Computed values

Crystal  Case  Functional  Remark  Fermi level above the amorphous In₂O₃ VBM at which charge states +2 and 0 have equal formation energy [eV]
near-interface O vacancy with 2 N substituted for 2 O beside it, for amorphous HfO₂ on amorphous In₂O₃  within non-crystalline In₂O₃, 1.3 Å from interface no. 1  TASK  one site in one model; the glass itself may hold the carrier; the same calculation in HSE06 missed its lab check  1.57